Computed values

1. Rb2ScAgF6 (space group R-3): HSE06 computed largest spacing between adjacent energy levels near the Fermi level 5.298 eV, computed energy of the lowest unoccupied state relative to the highest occupied state 5.298 eV
2. Ag2ZnSiO4 (space group Pc), Cd substituting for Zn, 1 in 4: r²SCAN computed largest spacing between adjacent energy levels near the Fermi level 0.867 eV, computed energy of the lowest unoccupied state relative to the highest occupied state 0.867 eV